Computed values

DFT-HSE06 run on As_Si close to the SiO₂–Si₃N₄ interface, 1.1 Å from interface 2 in a-SiO₂, coordinated by 1 N and 3 O (remark: one site in one model; this method missed its lab check) finished: energy of the vertical 0 → -1 charge transition level measured from the valence band edge of amorphous Si₃N₄ = 2.76 eV, lattice relaxation energy following the vertical 0 → -1 transition = 1.59 eV, energy of the vertical -1 → 0 charge transition level measured from the valence band edge of amorphous Si₃N₄ = 0.04 eV, lattice relaxation energy following the vertical -1 → 0 transition = 1.13 eV, total mass-weighted displacement, 0/-1 = 3.0 amu^½ Å